| compound | symmetry | case | functional | remark | result |
|---|---|---|---|---|---|
| fluorinated (10-10) facet of wurtzite-phase ZnO carrying 11.9 F per square nanometre | - | reaction Zn* + 2 F* + CF3COOH(g) → Zn vacancy + ZnF(CF3COO)(g) + HF(g) at a top Zn atom (originally bonded to 4 F and 1 O), 1.34 nm² surface cell | ωB97M-V//r2SCAN+rVV10 | r2SCAN+rVV10 missed its lab check on which materials etch; the surface is metastable, as it has a lower form | energy of the overall reaction per atom removed 2.54 eV |
| the reaction CH3CHO* + O* → CH2CHO* + OH* on Mo(110) | - | - | harmonic transition-state theory on r2SCAN+rVV10//rev-vdW-DF2 | the same calculation in rev-vdW-DF2 missed its lab check on barriers | log10 of the forward rate coefficient in s⁻¹ per surface site at 200 °C, for unit coverages of the reactants -1.7; log10 of the forward rate coefficient in s⁻¹ per surface site at 300 °C, for unit coverages of the reactants 0.8; log10 of the forward rate coefficient in s⁻¹ per surface site at 400 °C, for unit coverages of the reactants 2.5; log10 of the site-normalized backward rate constant in s⁻¹ at unit coverages, 300 °C 6.5 |
| methylated amorphous SiO2 (a model of SiOCH), with 2.8 Si-CH3 and 1.4 OH per nm², carrying the product of O-H* + Ru(dmbd)(CO)3 → O-Ru(CO)3(dmbd·H)* | - | H2 adsorbed, 1.45 nm² cell, gas at 10 Pa | transition-state theory on ωB97M-V//r2SCAN+rVV10 | not checked against measurements; one patch of a glass that a learned potential made; the slab may have a lower form | log10 of the fractional coverage of physisorbed or chemisorbed intact molecules in equilibrium with the gas at 250 °C, not counting reactions -7.5 |
| fourth transition state in the aqueous cleavage of the Si-O bond of SiF3-OSi(OH)2F (a cluster model of SiO2) by OH⁻ | - | 3 further explicit waters, etchant at 1 mol/L, associative path; at this point: Si-O breaks and 3 H transfers | B3LYP-D4/C-PCM | - | distance between the central Si and the leaving O 1.867 Å; absolute value of the imaginary frequency 484 cm^-1 |
| hydroxylated α-Al<sub>2</sub>O<sub>3</sub>(0001) surface with 15.3 bridging OH groups per nm² | - | band of the O-H stretch of OH bonded to two Al (mixed with the O-H stretch of weakly hydrogen-bonded OH bonded to two Al; one mode per cell) at the reacting site after the step O-H* + SiH2Cl2 → O-SiH2Cl* + HCl, cell area 1.4 nm² | PBEsol | such values missed their lab check in r2SCAN+rVV10; the product may have lower forms | ν̃_harm 3621 cm^-1 |
| NiSi<sub>2</sub> | Fm-3m | randomly distributed O interstitials, c = 5.8/100 per lattice site | PBEsol | not fully relaxed | density 4.75 g/cm³; volume dilatation referred to a perfect lattice of as many sites (uncertain by no less than 0.5 percentage points) 5.0 % |
| the gas-phase reaction SiH3(NMe2) + NH3 → SiH2(NH2)(NMe2) + H2 | - | - | ωB97M-V//PBE0-D3(BJ) | not checked against measurements; the barrier from the reactants' complex may be much higher | apparent enthalpy barrier of the single step at 298 K, relative to infinitely separated reactants 146.4 kJ/mol; one-step Gibbs free energy barrier at 298 K and 1 bar relative to the separated reactants 193 kJ/mol; one-step Gibbs free energy barrier at 500 K and 1 bar relative to the separated reactants 226 kJ/mol; one-step Gibbs free energy barrier at 700 K and 1 bar relative to the separated reactants 258 kJ/mol |
| polar orthorhombic (Pca21) HfO2 with Ba on 3.12% of the cation sites and compensating vacancies on 1.56% of the O sites | - | stress-free, one quasi-random Hf31BaO63 cell, single domain, axis 1 the long one and 3 along the polarization as counted from fluorite | r2SCAN | not checked against measurements | stiffness coefficient C11 362 GPa; stiffness coefficient C22 378 GPa; stiffness coefficient C33 383 GPa; stiffness coefficient C23 122 GPa; stiffness coefficient C13 103 GPa; stiffness coefficient C12 133 GPa |
| amorphous In-Ga-Zn-O (In:Ga:Zn = 10:1:1) | - | metal with the most spin at an O vacancy (charge +1) | LAK on r2SCAN geometries | not checked against measurements; a learned potential made the glass; the isotropic part lacks core polarization; such forms are almost never the stable ones; some sites may ionize in a larger cell; some sites ionize in HSE06 | isotropic ¹¹⁵In hyperfine coupling (mean over 6 sites where that is In) 2913 MHz; ¹¹⁵In isotropic hyperfine parameter a<sub>iso</sub> (lower end of the range over 6 sites where that metal is In) 1476 MHz; isotropic hyperfine coupling constant (hfcc) of indium-115, maximum for the 6 sites in which that atom is indium 4710 MHz; scatter (1σ) of the isotropic ¹¹⁵In hyperfine coupling (over 6 sites where that is In) 1132 MHz; isotropic ¹¹⁵In hyperfine coupling (mean over the 3 sites where it's bonded to 3 O) 3769 MHz; isotropic ¹¹⁵In hyperfine coupling (mean over the 3 sites where it's bonded to 4 O) 2057 MHz |
| oxygen vacancy defect in an amorphous Al<sub>2</sub>O<sub>3</sub> capacitor with top and bottom Mo(110) electrodes | - | at interface 2, 2.5 Å away from the last atomic plane of the electrode, bonded to 2×Al and 1×Mo, 8.9×10¹³ cm⁻² | r2SCAN | one site in one model | electron transfer to the electrode from the defect (QTAIM/Bader), number of electrons 0.37; shortest Al-Mo distance across the vacancy 2.85 Å |
| gaseous Ir(cod) | - | name: (1,5-cyclooctadiene)iridium | ωB97M-V//ωB97X-D3(BJ) | - | Ir 6s component of the MO hosting the attached electron after geometry relaxation of the anion 52 %; C 2p component of the MO hosting the attached electron after geometry relaxation of the anion 7 %; C 2s component of the MO hosting the attached electron after geometry relaxation of the anion 4 %; weight of the relaxed anion's excess-electron orbital outside the span of the occupied free-atom shells 35 %; root-mean-square radius of the excess electron's orbital at the optimized anion geometry 2.6 Å |
| diffusion of the interstitial C along the Σ3 (111)[1-10] symmetric tilt grain boundary in CsCl-type RuAl | - | - | PBEsol | not checked against measurements | E<sub>m</sub> along [1-10] 1.06 eV; E<sub>m</sub> along [11-2] 1.06 eV; excess migration barrier over bulk for the easiest direction -0.67 eV; migration barrier in the easiest direction minus the bulk's, plus the segregation energy -0.40 eV |
| gaseous RuH2(PF3)2 | - | name: dihydridobis(trifluorophosphine)ruthenium | ωB97M-V//ωB97X-D3(BJ) | - | spin degeneracy of the electronic ground state 1 |
| VSi<sub>2</sub> | P6<sub>2</sub>22 | vanadium self-interstitial | RPBE + transition-state theory with r2SCAN vibrations | the same calculation in r2SCAN missed its lab check on diffusion in compounds | log10 D<sub>d</sub> ∥ c (defect diffusivity in cm²/s, T = 300 °C) -11.8 |
| amorphous In-Ga-Zn oxide (In:Ga:Zn = 1:2:1) | - | O atom (bonded to 2 Ga and 1 Zn at 1.84 to 1.98 Å), defect-free, quenched sample 2 | HSE06 on r2SCAN geometries | such values missed their lab check; a learned potential made the glass | C_Q(¹⁷O) 5.44 MHz |
| La-doped wurtzite Zn<sub>0.67</sub>Mg<sub>0.33</sub>O with La on 12.5% of cation sites and charge-compensating vacancies on 6.25% of cation sites | - | zero pressure, one Zn<sub>23</sub>Mg<sub>16</sub>La<sub>6</sub>O<sub>48</sub> SQS | LDA | not checked against measurements | c-axis longitudinal speed of sound under open-circuit conditions 5.93 km s⁻¹ |